Sc2SiTe (I41/amd, #141), temperature: 300, grain: 20 | Boltzmann equation in the hybrid HSE06 | average fractional linewidth Γ/ω at T = 300 K from the HSE06 phonon BTE 1.23 % | relative coherence contribution to the lattice thermal conductivity at 300 K (BTE, HSE06) 1.70 %
LiSmMo2O8 (P2/c, #13) | Boltzmann equation in the hybrid HSE06 | average fractional linewidth Γ/ω at T = 300 K from the HSE06 phonon BTE 11.59 %
Li3Zn2SbO6 (C2/m, #12), temperature: 300 | Boltzmann equation in the hybrid HSE06 | average fractional linewidth Γ/ω at T = 300 K from the HSE06 phonon BTE 16.24 %
LaMoO3 (Pnma, #62), temperature: 300 | Boltzmann equation in the hybrid HSE06 | average fractional linewidth Γ/ω at T = 300 K from the HSE06 phonon BTE 2.34 % | relative coherence contribution to the lattice thermal conductivity at 300 K (BTE, HSE06) 7.22 %
HfVO4 (P2/c, #13), temperature: 300 | Boltzmann equation in the hybrid HSE06 | average fractional linewidth Γ/ω at T = 300 K from the HSE06 phonon BTE 1.97 % | relative coherence contribution to the lattice thermal conductivity at 300 K (BTE, HSE06) 5.53 %
Li6ZnCl8 (Fm-3m, #225) | Boltzmann equation in the hybrid HSE06 | average fractional linewidth Γ/ω at T = 300 K from the HSE06 phonon BTE 24.10 %